## Hf2Ru2VN5 (space group I4/mmm)
LAK results
remark: doubtful: the cells may be in different spin or electronic states, so their differences needn't come from the stated change
density of states N(E) averaged over approximately E_F ± 0.2 eV: 0.349 states/eV per atom

## RuIr (space group P4/mmm)
DFT-LDA results
density of states N(E) averaged over approximately E_F ± 0.2 eV: 0.898 states/eV per atom
average Fermi velocity: 6.973 10⁵ m/s

## Li₂Pt (space group No. 191)
DFT (PBEsol) results
density of states N(E) averaged over approximately E_F ± 0.2 eV: 0.235 states/eV per atom
average Fermi velocity: 8.015 10⁵ m/s
intraband plasma frequency ω_p (isotropic average): 5.833 eV
basal-plane Drude plasma energy ħω_p: 3.853 eV
ħω_p,c: 8.507 eV
product of resistivity and electron mean free path, averaged over directions: 13.08 10⁻¹⁶ Ω m²

## CrMoN₂ (space group No. 156)
PW91 results
remark: doubtful
density of states N(E) averaged over approximately E_F ± 0.2 eV: 0.569 states/eV per atom